Computed values

PBEsol gives L10-ordered GaMn (+2% [110] uniaxial strain) (remark: not the ground state) a lattice parameter a of 2.780 angstrom, a length of lattice vector c of 3.301 angstrom, a ρ of 8.122 g cm⁻³, a mean NN distance of 2.537 angstrom, a minimum first-shell distance around Mn of 2.537 angstrom and a longest Mn–neighbour distance in the first coordination sphere of 2.780 angstrom. r²SCAN predicts that Al4Pt2Ti [R-3m, rhombohedral] (-0.75% isotropic strain within the (11-20) plane) has an average DOS within approximately ±0.2 eV of the Fermi level of 0.470 states/eV per atom, a DOS spin polarization near EF of 61.12 %, a maximum local spin moment of 0.724 Bohr magnetons, a total energy per atom referenced to zero strain of 0.853 meV atom⁻¹ and a direction-averaged in-plane stress σip (positive for tension) of -1.652 GPa. PBEsol gives ZnN2O6 [Pa-3] (-1.6% uniaxial strain along [110]) an average volume per atom of 12 Å^3/atom. SevenNet-0 (machine-learned potential) gives Mn4Nb5Ru [P4/mmm, tetragonal] a G_Hill of 38.08 GPa, a Hill-averaged Young's modulus of 108.1 GPa, a C11 of 316.8 GPa, a C12 of 188.5 GPa, a C13 of 180.9 GPa and a C33 of 284.3 GPa. BLYP gives Ag3As2CsRb2 [R-3m, rhombohedral] (-3% isotropic strain within the (0001) plane) a calculated minimum vertical band gap of 1.341 eV. LDA gives CoTi2 [Fd-3m, cubic] an average DOS within approximately ±0.4 eV of the Fermi level of 1.308 states/eV per atom. PBEsol gives Sn2Ge3Se5 [Immm] (+3% biaxial strain in the (001) plane) a total energy per atom referenced to zero strain of 14.92 meV atom⁻¹ and a direction-averaged in-plane stress σip (positive for tension) of 3.335 GPa. HSE06 gives Zr6SiAs2 [P-62m] a wavenumber of the lowest-lying optical phonon at the Brillouin zone centre (negative if imaginary) of 114.7 1/cm.